{"compound": "monoclinic ScYSi2O4N2", "space_group": "C2/c", "method": "r2SCAN meta-GGA", "highest zone-centre line's slope with pressure [cm⁻¹ per GPa]": 3.74, "highest zone-centre line's Grüneisen parameter": 0.55, "highest Raman-active line's slope with pressure [cm⁻¹ per GPa]": 3.74, "least Grüneisen parameter of a zone-centre line above 50 cm⁻¹": -1.12, "bulk modulus under hydrostatic pressure [GPa]": 160, "highest vibration at Γ, without the longitudinal shift [cm⁻¹]": 1089}
{"compound": "ZnTe", "space_group": "F-43m", "method": "DD-RSH-CAM with spin-orbit coupling", "theoretical band gap [eV]": 2.5, "lab value": "band gap 2.26 eV (cubic, 300 K)"}